Simulation summary

1. Sr5Bi2O2 in Pbam: r²SCAN ρ 5.69 g/cm3, decomposition energy (negative if stable) 36 meV atom⁻¹, energy of cohesion 4.09 eV atom⁻¹